ωB97M-V//r²SCAN+rVV10 gives the reaction Si-H* + HfI4 → Si-HfI3* + HI on H-terminated Si(100)-(2×1), one H per surface dimer atom (1.18 nm² surface unit cell) (remark: not checked against measurements) a reaction energy (from the separated reactants to the adsorbed products) of 0.78 eV, a reaction energy (from the separated reactants to the separated products) of 1.15 eV and a desorption energy of the gaseous product of 0.37 eV. rev-vdW-DF2 predicts that the reaction CH₃NC(CH₂)NCH₃* + O* → CH₃NC(CH₂)NCH₂* + OH* on the Ru(101̄1) surface (remark: not checked against measurements) has a reaction energy (each species adsorbed separately) of 0.38 eV.